Simulation summary

monoclinic Cu₂Au₂Zn in C2/m by r²SCAN => first-neighbor distance r(Au–Zn) 2.64 Å, first-neighbor distance r(Cu–Au) 2.65 Å
tetragonal La₅Ga₂Sn in I4/mcm by r²SCAN => shortest Ga–Ga bond length 2.93 Å, first-neighbor distance r(La–Ga) 3.22 Å, first-neighbor distance r(La–Sn) 3.47 Å
triclinic BeCrSnF₆ in P1 by r2SCAN+U+rVV10 => first-neighbor distance r(Be–F) 1.52 Å, first-neighbor distance r(Cr–F) 1.96 Å, first-neighbor distance r(Sn–F) 2.09 Å
monoclinic TlSc(CO₃)₂ in C2/c by r²SCAN => first-neighbor distance r(C–O) 1.28 Å, first-neighbor distance r(Sc–O) 2.06 Å, first-neighbor distance r(Tl–O) 2.73 Å
orthorhombic La₃CoGe₂ in Pnma by r²SCAN => first-neighbor distance r(Co–Ge) 2.53 Å, first-neighbor distance r(La–Co) 2.93 Å, first-neighbor distance r(La–Ge) 3.07 Å
orthorhombic CuInTiSe₃ in Cmcm by r²SCAN => first-neighbor distance r(Cu–Se) 2.37 Å, first-neighbor distance r(Ti–Se) 2.61 Å, first-neighbor distance r(In–Se) 3.19 Å
monoclinic In₂CrF₈ in C2/m by r2SCAN+U => first-neighbor distance r(Cr–F) 1.94 Å, first-neighbor distance r(In–F) 2.05 Å
rhombohedral KNa₂SmI₆ in R3 by r2SCAN+rVV10 => first-neighbor distance r(Sm–I) 3.09 Å, first-neighbor distance r(Na–I) 3.13 Å, first-neighbor distance r(K–I) 3.38 Å
Y2Cu2Al in P4/mbm by r²SCAN => shortest Cu–Cu bond length 2.51 Å, first-neighbor distance r(Y–Cu) 2.81 Å, first-neighbor distance r(Cu–Al) 2.90 Å
Ti3Pd4Al2 in C2/m by r²SCAN => first-neighbor distance r(Pd–Al) 2.63 Å, first-neighbor distance r(Ti–Pd) 2.64 Å
monoclinic K₃La₂ScSe₆ in C2/m by r2SCAN+rVV10 => first-neighbor distance r(Sc–Se) 2.78 Å, first-neighbor distance r(La–Se) 3.00 Å, first-neighbor distance r(K–Se) 3.24 Å
C9H11BBrF4FeO2Sb in P-1 by r2SCAN+rVV10 => first-neighbor distance r(H–C) 1.08 Å, first-neighbor distance r(C–O) 1.15 Å, first-neighbor distance r(B–F) 1.39 Å, first-neighbor distance r(Fe–C) 1.75 Å, first-neighbor distance r(Sb–C) 2.12 Å, first-neighbor distance r(Sb–Br) 2.54 Å
monoclinic Sc₂Te in C2/m by r2SCAN+rVV10 => first-neighbor distance r(Sc–Te) 2.88 Å
trigonal Y₃ZnGa₂ in P-3m1 by r²SCAN => first-neighbor distance r(Y–Ga) 3.03 Å, first-neighbor distance r(Y–Zn) 3.08 Å
rhombohedral LiPaNS in R-3m by r²SCAN => first-neighbor distance r(Pa–N) 2.25 Å, first-neighbor distance r(Li–S) 2.39 Å
K3In2RhO6 in C2/m by r²SCAN => first-neighbor distance r(Rh–O) 2.11 Å, first-neighbor distance r(In–O) 2.21 Å, first-neighbor distance r(K–O) 2.65 Å
orthorhombic In₁₄SnSb in Amm2 by r²SCAN => first-neighbor distance r(In–Sb) 3.00 Å, first-neighbor distance r(In–Sn) 3.02 Å, shortest In–In bond length 3.08 Å
orthorhombic Sr₆Ag₅ in Immm by r²SCAN => first-neighbor distance r(Sr–Ag) 3.35 Å
cubic Sc₂CoCu in Fm-3m by r²SCAN => first-neighbor distance r(Sc–Co) 2.77 Å, first-neighbor distance r(Sc–Cu) 2.77 Å
LaCoGa4 in Cmcm by r²SCAN => first-neighbor distance r(Co–Ga) 2.31 Å, shortest Ga–Ga bond length 2.55 Å, first-neighbor distance r(La–Ga) 3.12 Å
cubic RaSrInSbO₆ in F-43m by r²SCAN => first-neighbor distance r(Sb–O) 1.99 Å, first-neighbor distance r(In–O) 2.15 Å, first-neighbor distance r(Ra–O) 2.93 Å, first-neighbor distance r(Sr–O) 2.93 Å
orthorhombic LaRh₂Al₁₀ in Cmcm by r²SCAN => first-neighbor distance r(Rh–Al) 2.59 Å, shortest Al–Al bond length 2.64 Å, first-neighbor distance r(La–Al) 3.21 Å
orthorhombic Hf₃Co₂Ir in Cmmm by r²SCAN => first-neighbor distance r(Hf–Co) 2.75 Å, first-neighbor distance r(Hf–Ir) 2.78 Å
tetragonal Ca₅Sn₃ in I4/mcm by r²SCAN => shortest Sn–Sn bond length 2.86 Å, first-neighbor distance r(Ca–Sn) 3.16 Å
trigonal Ba₃CaSb₂O₆ in P-3m1 by r²SCAN => first-neighbor distance r(Sb–O) 2.00 Å, first-neighbor distance r(Ca–O) 2.28 Å, first-neighbor distance r(Ba–O) 2.85 Å
tetragonal ScZr₂Al₂ in P4/mbm by r²SCAN => shortest Al–Al bond length 2.64 Å, first-neighbor distance r(Zr–Al) 2.82 Å, first-neighbor distance r(Sc–Al) 3.06 Å
cubic CaYZn₂ in Fm-3m by r²SCAN => first-neighbor distance r(Ca–Zn) 3.11 Å, first-neighbor distance r(Y–Zn) 3.11 Å
triclinic AgPuH₂Cl₈ in P-1 by r2SCAN+rVV10 => first-neighbor distance r(H–Cl) 1.30 Å, first-neighbor distance r(Ag–Cl) 2.52 Å, first-neighbor distance r(Pu–Cl) 2.56 Å
Rb3TlS3 in C2/m by r2SCAN+rVV10 => first-neighbor distance r(Tl–S) 2.48 Å, first-neighbor distance r(Rb–S) 3.14 Å
monoclinic AuInAs₂ in P2/m by r²SCAN => shortest As–As bond length 2.43 Å, first-neighbor distance r(Au–As) 2.61 Å, first-neighbor distance r(Au–In) 2.94 Å
orthorhombic LaRh₂P in Cmcm by r²SCAN => first-neighbor distance r(Rh–P) 2.31 Å, first-neighbor distance r(La–Rh) 2.96 Å
monoclinic Cu₂ZrSeS₂ in C2/m by r²SCAN => first-neighbor distance r(Cu–S) 2.26 Å, first-neighbor distance r(Cu–Se) 2.38 Å, first-neighbor distance r(Zr–S) 2.52 Å